{"formula": "amorphous oxide with a metal composition of In:Ga:Zn = 1:1:4", "case": "Zn atom (neighbours O at 1.89, 1.91 and 1.92 Å; nearest metal Zn at 2.85 Å; 2.32 Å from the defect) at an O vacancy (charge +2; the missing O was bonded to 1 In, 1 Ga and 1 Zn; nearest metals In at 2.2 Å, Zn at 2.3 Å, Ga at 2.8 Å, Zn at 3.1 Å and Zn at 3.4 Å)", "xc": "LAK on r2SCAN geometries", "remark": "such values missed their lab check; a learned potential made the glass", "quadrupole coupling C_Q of ⁶⁷Zn [MHz]": 52.6, "field-gradient asymmetry η": 0.12}
{"formula": "R-type InSe bilayer shifted halfway from AbbA BccB to AbbA CaaC stacking", "case": "biaxial strain ε = -2%, site order: bottom to top, uppercase = anion", "xc": "HSE06-D3(BJ) on r2SCAN+rVV10 geometries", "remark": "not checked against measurements; sensitive to the layer spacing, which this method didn't relax", "energy relative to AbbA BccB stacking [meV per unit cell]": 25.55}
{"formula": "silicon–chlorine bond cleavage in SiCl3-Cl by HF under aqueous conditions", "case": "3 additional explicit water molecules, 1 M etchant, associative mechanism", "xc": "ωB97M-V/SMD//B3LYP-D4", "remark": "this method missed its lab check; the change with temperature is unreliable", "Gibbs energy barrier at 80 °C (largest rise from the reactants or any minimum reached first) [kJ/mol]": 68.0, "log10 of the Eyring rate per bond in s⁻¹ (80 °C, 1 mol/L of etchant)": 2.8}
{"formula": "product complex of the gas-phase abstraction Ni(tmeda)Cl2 + SiH3 → Ni(tmeda)Cl + SiH3Cl", "case": "doublet; tmeda: tetramethylethylenediamine", "xc": "ωB97X-D3(BJ) (ωB97X-V for some structures)", "entropy at 298 K and 1 bar relative to the separated reactants [J/(mol K)]": -153.4}
{"formula": "interstitial Ru atom in phosphosilicate glass with P/Si ratio 1/8", "case": "total cell charge +2, mean over cells of the lowest-energy site", "xc": "DFT-r2SCAN", "remark": "this method missed its lab check; the glass is a bond-switching model", "distance from Ru to its nearest atom [Å]": 1.98}
{"formula": "Ir(EtCp)(cod) adsorbed on Ir(111) precovered with 7.4 O per nm²", "case": "1.61 nm² cell, cod: 1,5-cyclooctadiene", "xc": "optB88-vdW//rev-vdW-DF2", "remark": "the same calculation in rev-vdW-DF2 missed its lab check on clean surfaces; includes a transfer of charge that depends on the cell, and is probably overstated", "adsorption energy (negative if bound) [eV]": -1.62}
{"formula": "Mg in place of Al paired with Hf in place of Al at the 180° domain wall on (21-30) in wurtzite AlN", "case": "an IDB* with a kink every 2½ cells, whose step moves those kinks, charge 0, defect at (0.333, 0.667, 0) and (-0.667, -0.333, 0) of the non-polar parent's cell, one defect per 82 Å² of wall", "xc": "PBEsol on r2SCAN+rVV10 geometries", "remark": "not checked against measurements", "binding energy to the wall (positive if they attract) [eV]": 0.062, "size of its energy difference between the two domains [eV]": 0.000}
{"formula": "MoO2Cl2/m-HfO2(-111) adsorption system, fluorinated surface with 18.3 fluorine atoms/nm²", "case": "molecular adsorbate, areal density 0.76 nm⁻²", "xc": "RPA+rSE@PBEsol//r2SCAN+rVV10", "remark": "not checked against measurements; the surface is metastable, as it has a lower form; a bond of the surface opens", "adsorption energy (negative if bound) [eV]": -1.14}
{"formula": "aqueous-phase ligand substitution [Sr(H2O)9]²⁺ + C3H2O4²⁻ → [Sr(C3H2O4)(H2O)6] + 3 H2O", "case": "ligand, in any protonation state: malonate", "xc": "PBE0-D3(BJ)/SMD//B3LYP-D4 with no outer waters", "remark": "the same calculation in ωB97M-V/SMD missed its lab check; the method's mean absolute error on like measurements is 8.8 log units", "log10 of the binding constant at 25 °C": 7.1}
{"formula": "β-Ga2O3 (C2/m) with W on 1.67% of the Ga sites (6.3×10²⁰ cm⁻³)", "case": "periodic array of neutral dopants, site beside 6 O, at the undoped r2SCAN lattice, site symmetry m, no spin-orbit coupling", "xc": "TASK on r2SCAN geometries", "remark": "not checked against measurements", "calculated mean energy of the lowest majority-spin W d level in the gap (above the valence band edge) [eV]": 3.41, "calculated bottom of the lowest majority-spin W d level in the gap (above the valence band edge) [eV]": 3.41, "calculated top of the lowest majority-spin W d level in the gap (above the valence band edge) [eV]": 3.41, "filling of the lowest majority-spin W d level in the gap [%]": 100, "share on W of the lowest majority-spin W d level in the gap [%]": 81}
{"formula": "the reaction SiHCl2* → SiHCl* + Cl* on Co/Si-terminated CoSi2(110)", "xc": "harmonic transition-state theory on r2SCAN+rVV10//rev-vdW-DF2", "remark": "the same calculation in rev-vdW-DF2 missed its lab check on barriers", "log10 of the forward rate constant in s⁻¹ (200 °C)": 9.1, "log10 of the forward rate constant in s⁻¹ (300 °C)": 9.8, "log10 of the forward rate constant in s⁻¹ (400 °C)": 10.3, "log10 of the backward rate constant in s⁻¹ (300 °C, per site at unit coverages)": 9.1}
{"formula": "amorphous MoO3 surface bearing 4.1 OH groups per square nanometer, a model of the native oxide on Mo metal", "case": "reaction C4H9S* → C4H8 + SH* at a full inhibitor layer of butanethiol (bound by BuSH + OH* → C4H9S* + H2O; 4.1 per nm²), 1.46 nm² surface unit cell", "xc": "transition-state theory on r2SCAN+rVV10", "remark": "this method missed its lab check on layers' densities and losses; may be too low, as electrons probably enter the slab's coarsely sampled conduction band; one patch of a glass that a learned potential made", "Arrhenius activation energy of desorption of the gaseous product (250 °C) [eV]": 0.51, "log10 of the prefactor of desorption of the gaseous product in s⁻¹ (250 °C)": 16.2, "log10 of the rate constant of desorption of the gaseous product in s⁻¹ (250 °C)": 11.3}
{"formula": "CH3 adsorbed on Al-terminated θ-CuAl2(001) precovered with 6.8 CH3 per nm²", "case": "1.46 nm² surface supercell", "xc": "rev-vdW-DF2", "remark": "the surface itself rearranges", "net Bader charge on the adsorbate [e]": -0.67, "work function change on adsorption [eV]": -0.02, "highest harmonic wavenumber of the adsorbate [cm-1]": 3064}
{"formula": "(Zn, Hf)-codoped w-AlN with Zn on 16.7% and Hf on 16.7% of cation sites", "case": "(0001) epitaxial film, -1% biaxial strain, alloy modeled by one Al32Zn8Hf8N48 SQS", "xc": "r2SCAN+rVV10", "remark": "this method missed its lab check", "electromechanical coupling kt² [%]": 9.7}
{"formula": "B-Ta2O5", "sg": "C2/c", "case": "Li on Ta's site", "xc": "DFT-HSE06", "remark": "the host's gap is unsure", "transition level above valence band (+2/+1) [eV]": 0.76, "transition level below conduction band (+2/+1) [eV]": 4.00, "transition level above valence band (+1/0) [eV]": 1.49, "transition level below conduction band (+1/0) [eV]": 3.27, "transition level above valence band (0/-1) [eV]": 1.81, "transition level below conduction band (0/-1) [eV]": 2.95}
{"formula": "amorphous form of Ga2O3", "case": "O atom (bonded to 3 Ga; 3.76 Å from the defect) at an O vacancy holding one H (charge -1; as H on metal; the missing O was bonded to 3 Ga; nearest metals Ga at 1.7 Å, Ga at 1.9 Å, Ga at 2.2 Å, Ga at 2.7 Å and Ga at 3.2 Å)", "xc": "DFT-r2SCAN", "remark": "not checked against measurements; a learned potential made the glass; metals trap two of the electrons, and in HSE06 such forms are almost never as stable as charge +1; without the cell's charged background, about 0.2 eV higher per unit of positive charge; with the core hole its sign may differ", "initial-state O 1s binding-energy shift (relative to its element's mean in the defect-free film) [eV]": -0.09, "initial-state O 1s binding-energy shift (relative to the same atom without the defect) [eV]": -0.49}
{"formula": "gaseous Hdmae", "case": "name: 2-dimethylaminoethanol", "xc": "CCSD(T)//ωB97X-D3(BJ)", "vertical ionization energy [eV]": 8.89, "adiabatic ionization energy [eV]": 7.69}
{"formula": "reaction tmm* → CH2C(CH)CH2* + H* on Ru(0001)", "case": "tmm: trimethylenemethane", "xc": "harmonic transition-state theory on r2SCAN+rVV10//rev-vdW-DF2", "remark": "the same calculation in rev-vdW-DF2 missed its lab check on barriers", "log10 of the forward rate constant in s⁻¹ (200 °C)": 6.6, "log10 of the forward rate constant in s⁻¹ (300 °C)": 7.7, "log10 of the forward rate constant in s⁻¹ (400 °C)": 8.5, "log10 of the backward rate constant in s⁻¹ (300 °C, per site at unit coverages)": 7.5}
{"formula": "a free-standing (101) film of 8 cation layers cut from polar orthorhombic (Pca21) ZrO2", "case": "polar axis c, with 2 × (F⁻ added on the positive face and O replaced by F on the negative face) per 37 Å² cell", "xc": "HSE06 on r2SCAN+rVV10 geometries", "remark": "not checked against measurements; includes the effect of the field from its faces' net charge", "excess energy per surface area (mean of both faces, relative to the crystal and free HF and H2O at 0 K) [J/m²]": 0.566, "energy relative to the bulk monoclinic (P21/c) phase and free HF and H2O at 0 K [meV per cation]": 226.3, "energy change from the bare film (per pair of charges put on the faces, taking up HF and giving off H2O, negative if favorable) [eV]": -2.806}
{"formula": "TiAl", "sg": "P4/mmm", "case": "randomly placed interstitial O atoms, 11.8 per 100 lattice sites", "xc": "DFT-PBEsol", "root-mean-square displacement of the atoms from their lattice sites [Å]": 0.13, "largest principal strain against the perfect crystal at equal volume (in any cell, uncertain by up to 2 points) [%]": 1.4, "mean number of Al neighbors of an interstitial": 1.2, "mean number of Ti neighbors of an interstitial": 4}
{"formula": "amorphous InGaZnO4 quenched at 3 K/ps", "case": "O atom (bonded to 2 In and 1 Ga at 1.93 to 2.21 Å), melt-quench model no. 2, without defects", "xc": "HSE06 on r2SCAN geometries", "remark": "such values missed their lab check; a learned potential made the glass", "quadrupole coupling C_Q of ¹⁷O [MHz]": 4.93}
{"formula": "amorphous GaZnO_x (Ga/Zn = 1/5)", "case": "O atom (bonded to 1 Ga and 2 Zn at 1.85 to 1.91 Å), melt-quench model no. 2, without defects", "xc": "LAK on r2SCAN geometries", "remark": "such values missed their lab check; a learned potential made the glass", "quadrupole coupling C_Q of ¹⁷O [MHz]": 4.71}
{"formula": "gas-phase dissociation BCl2(NMe3) → BCl(NMe3) + Cl", "xc": "CCSD(T)//ωB97X-D3(BJ)", "remark": "not checked against measurements", "bond dissociation energy at 0 K [eV]": 4.27}
{"formula": "silicon carbide (SiC)", "sg": "P6_3mc", "case": "nickel on the silicon sublattice at the Si core of a basal 90° Shockley partial, 4H polytype, Burgers vector 1/3⟨1-100⟩, line along ⟨11-20⟩, glide plane (0001), core structure: glide set, with the double-period reconstruction, one defect per 12.3 Å of line", "xc": "DFT-r2SCAN", "distance from Ni to its nearest atom (in the bulk, charge -1) [Å]": 1.97, "Löwdin charge of Ni (in the bulk, charge -1) [e]": 1.12, "Hirshfeld moment of Ni (in the bulk, charge -1) [μB]": 1.58}
{"formula": "shorted thin-film capacitor of wurtzite-structured Al0.67Sc0.33N(0001) with Ti-terminated TiN(111) as top and bottom electrodes", "case": "8 cation planes thick, ordered alloy with zigzag chains of the rarer cation, rock-salt TiN strained to fit the film, abrupt single-domain model, with 1 N added for each outermost cation at its top interface, polarized away from the top interface", "xc": "r2SCAN+rVV10", "remark": "not checked against measurements; the electrode is strained by up to 5.6%; an electrode reconstructed", "out-of-plane zero-field polarization of the structure in the film's middle (counted from the layered hexagonal structure) [μC/cm²]": 104.1, "electric displacement field in the film's middle [μC/cm²]": 102.9, "out-of-plane strain in the film's middle (relative to the bulk at the same in-plane lattice) [%]": -0.2}
{"formula": "polar orthorhombic (Pca21) Hf0.5Zr0.5O2 with Lu on 6.25% of the cation sites and Ta on 6.25% of the cation sites", "case": "fully relaxed Hf14Zr14Lu2Ta2O64 supercell, one special quasi-random structure", "xc": "DFT-HSE06", "remark": "not checked against measurements", "lattice constant a [Å]": 5.258, "lattice constant b [Å]": 5.049, "lattice constant c [Å]": 5.076}
{"formula": "hydroxylated α-Al2O3(0001) surface with 15.3 bridging OH groups per nm²", "case": "In atom (bonded to 3 C, and to O of the surface) of intact adsorbed InEt3, adsorbed at an areal density of 0.73/nm²", "xc": "HSE06 ΔSCF on r2SCAN+rVV10 geometries", "remark": "its lab check passed, but had no case like this; its calibration, in a metal, may not carry over", "core-level In 3d5/2 binding energy (from the vacuum level of the adsorbate-free surface, calibrated to one measured line) [eV]": 448.19}
{"formula": "gas-phase reaction Sb(NHMe)3 → SbH(NHMe)2 + HN=CH2", "xc": "PBE0-D3(BJ)", "remark": "not checked against measurements", "activation enthalpy at 298 K (one step) [kJ/mol]": 190.2, "activation entropy at 298 K and 1 bar (one step) [J/(mol K)]": -6}
{"formula": "gaseous Al(CH3CH(CH2)CH3)2Cl", "xc": "PBE0-D3(BJ)", "Al-C distance (centre to ligand) [Å]": 1.952, "Al-Cl distance (centre to ligand) [Å]": 2.122, "intrinsic atomic orbital charge on the central Al [e]": 1.07, "Bader charge on the central Al [e]": 2.29}
{"formula": "substitutional Si_(1−x)Te_x (Fd-3m, x = 3.12%, [Te] = 1.5×10²¹ cm⁻³)", "case": "neutral dopants on a regular lattice, r2SCAN cell of the dopant-free crystal, SOC off", "xc": "HSE06 on r2SCAN geometries", "remark": "this method missed its lab check", "optical effective mass (undoped host with as many electrons in rigid bands) [m_e]": 0.360, "unscreened plasma energy (undoped host with as many electrons in rigid bands) [eV]": 3.44}
{"formula": "gas-phase reaction Ru(CO)4(CNMe) → Ru(CO)3(CNMe) + CO", "case": "CNMe: methyl isocyanide", "xc": "r2SCAN-D4//PBE0-D3(BJ)", "remark": "this method missed its lab check", "bond dissociation enthalpy at 298 K [kJ/mol]": 145.4}
{"formula": "oxygen interstitial in a-In2O3", "case": "at a site where it rests at charge 0 as a peroxide ion, with O bonded to In at 2.17 Å, In at 2.46 Å, In at 2.46 Å, and O bonded to In at 2.12 Å, In at 2.22 Å, Fermi level at the conduction band minimum, against ½O2", "xc": "DFT-HSE06", "remark": "a learned potential made the glass; not checked against measurements, and a related check on crystals missed; one site in one model; includes a lasting rearrangement of the glass", "formation energy (charge 0) [eV]": 0.90, "formation energy (charge -2) [eV]": 0.20}